First-principles data

When Au2NaAg5 [Cmmm, No. 65] is calculated with DFT (PBEsol) (remark: doubtful: the cell and its end members may not have kept one structure), the alloy formation enthalpy from the I4/mmm parent compounds AuAg3 and AuNa3 is 5.673 meV per atom.